vacancy-compensated antipolar Pbca-Hf0.5Zr0.5O2 (3.12 cation% La, 3.12 cation% Sc, 1.56% of O sites vacant) (stress-free, one quasi-random Hf15Zr15LaScO63 cell) was studied in r²SCAN+rVV10, where its mean Bader charge of La equals 2.12 e, its mean Bader charge of Hf equals 2.72 e, its mean Bader charge of Zr equals 2.69 e, its mean Bader charge of Sc equals 2.14 e and its mean Bader charge of O equals -1.36 e.
vacancy-compensated antipolar Pbca-Hf0.5Zr0.5O2 (6.25 cation% La, 6.25 cation% Al, 3.12% of O sites vacant) (stress-free, one quasi-random Hf14Zr14La2Al2O62 cell) was studied in r²SCAN+rVV10, where its mean Bader charge of La equals 2.14 e, its mean Bader charge of Hf equals 2.72 e, its mean Bader charge of Zr equals 2.68 e, its mean Bader charge of Al equals 2.59 e and its mean Bader charge of O equals -1.37 e.
Hf0.5Zr0.5O2:La (Pca2₁, 6.25% cation-site substitution, 1.56% of O sites vacant for charge balance) ((111) film at +3% biaxial strain, one quasi-random Hf15Zr15La2O63 cell) was studied in r²SCAN+rVV10, where its mean Bader charge of La equals 2.15 e, its mean Bader charge of Hf equals 2.73 e, its mean Bader charge of Zr equals 2.68 e and its mean Bader charge of O equals -1.36 e.
ZrO2:La (Pca2₁, 6.25% cation-site substitution, 1.56% of O sites vacant for charge balance) ((111) film at -1% biaxial strain, one quasi-random Zr30La2O63 cell) was studied in r²SCAN+rVV10, where its mean Bader charge of La equals 2.14 e, its mean Bader charge of Zr equals 2.68 e and its mean Bader charge of O equals -1.34 e.
P21/c ZrO2 co-doped with 6.25% La on the cation sublattice and 3.12% F on the anion sublattice (stress-free, one quasi-random Zr30La2O62F2 cell) was studied in r²SCAN+rVV10, where its mean Bader charge of La equals 2.16 e, its mean Bader charge of Zr equals 2.68 e, its mean Bader charge of O equals -1.34 e and its mean Bader charge of F equals -0.80 e.
Within r²SCAN+rVV10, tetragonal (P42/nmc) ZrO2 with La on 12.5% of the cation sites and compensating vacancies on 3.12% of the O sites, with the dopants clustered on neighbouring sites (stress-free, Zr28La4O62 cell) (remark: the tetragonal cell is distorted, and is tetragonal only on average) is found to have a mean Bader charge of La of 2.14 e, a mean Bader charge of Zr of 2.69 e and a mean Bader charge of O of -1.35 e.
(La, Ta)-codoped t-Hf0.5Zr0.5O2 (P42/nmc) with dopants on 3.12% and 3.12% of cation sites, respectively (stress-free, one quasi-random Hf15Zr15LaTaO64 cell) was studied in r²SCAN+rVV10, where its mean Bader charge of La equals 2.15 e, its mean Bader charge of Hf equals 2.74 e, its mean Bader charge of Zr equals 2.70 e, its mean Bader charge of Ta equals 3.01 e and its mean Bader charge of O equals -1.35 e.
Within r²SCAN+rVV10, vacancy-compensated antipolar Pbca-ZrO2 (6.25 cation% La, 6.25 cation% Y, 3.12% of O sites vacant) (stress-free, one quasi-random Zr28La2Y2O62 cell) is found to have a mean Bader charge of La of 2.15 e, a mean Bader charge of Zr of 2.68 e, a mean Bader charge of Y of 2.25 e and a mean Bader charge of O of -1.35 e.
La–Ge co-doped polar o-phase Hf0.5Zr0.5O2 (Pca2_1) with La on 12.5% and Ge on 6.25% of cation sites, compensated by vacancies on 3.12% of O sites (stress-free, one quasi-random Hf13Zr13La4Ge2O62 cell) was studied in r²SCAN+rVV10, where its mean Bader charge of La equals 2.16 e, its mean Bader charge of Hf equals 2.72 e, its mean Bader charge of Zr equals 2.67 e, its mean Bader charge of Ge equals 2.48 e and its mean Bader charge of O equals -1.35 e.
monoclinic (P21/c) Hf0.5Zr0.5O2 with La on 6.25% of the cation sites, Si on 3.12% of the cation sites and compensating vacancies on 1.56% of the O sites (stress-free, one quasi-random Zr15Hf14La2SiO63 cell) was studied in r²SCAN+rVV10, where its mean Bader charge of La equals 2.15 e, its mean Bader charge of Hf equals 2.72 e, its mean Bader charge of Zr equals 2.68 e, its mean Bader charge of Si equals 3.29 e and its mean Bader charge of O equals -1.36 e.
antipolar orthorhombic (Pbca) HfO2 with La on 6.25% of the cation sites, Sc on 6.25% of the cation sites and compensating vacancies on 3.12% of the O sites (stress-free, one quasi-random Hf28La2Sc2O62 cell) was studied in r²SCAN+rVV10, where its mean Bader charge of La equals 2.12 e, its mean Bader charge of Hf equals 2.72 e, its mean Bader charge of Sc equals 2.14 e and its mean Bader charge of O equals -1.36 e.
P42/nmc ZrO2 containing 6.25 cation% La, 6.25 cation% Al and compensating vacancies on 3.12% of O sites (stress-free, one quasi-random Zr28La2Al2O62 cell) was studied in r²SCAN+rVV10 (remark: the tetragonal cell is distorted, and is tetragonal only on average), where its mean Bader charge of La equals 2.16 e, its mean Bader charge of Zr equals 2.69 e, its mean Bader charge of Al equals 2.58 e and its mean Bader charge of O equals -1.37 e.
Within r²SCAN+rVV10, polar orthorhombic (Pca21) ZrO2 with La on 3.12% of the cation sites and F on 1.56% of the anion sites (stress-free, one quasi-random Zr31LaO63F cell) is found to have a mean Bader charge of La of 2.17 e, a mean Bader charge of Zr of 2.69 e, a mean Bader charge of O of -1.34 e and a mean Bader charge of F of -0.81 e.
Within r²SCAN+rVV10, La–Gd co-doped polar o-phase ZrO2 (Pca2_1) with La on 3.12% and Gd on 3.12% of cation sites, compensated by vacancies on 1.56% of O sites (stress-free, one quasi-random Zr30LaGdO63 cell) is found to have a mean Bader charge of La of 2.12 e, a mean Bader charge of Zr of 2.68 e, a mean Bader charge of Gd of 2.21 e and a mean Bader charge of O of -1.35 e.